Simulation summary

thermal ALD of HfSi on Si-terminated HfSi(210) (axes b < c < a) from Hf(N(CH3)2)4, then Si2Cl6, then H2, doses: 10 Pa for 2 s then 100 Pa for 10 s then 100 Pa for 10 s, with 5 s purges; a mean-field microkinetic model on optB88-vdW//rev-vdW-DF2 (worse than guessing on published processes) (remark: this model missed its lab check; growth from the precursor alone may be false; the model has no sink for the precursor's carbon, so any that stays limits growth; saturation is unsure, as dense layers rebuild the surface; no growth of HfSi, with solid HfN favoured; that may be false, as this functional puts deposition too far uphill); net Hf GPC at 300 °C: 0.0055 atoms/nm²; net Si GPC at 300 °C: 0.0051 atoms/nm²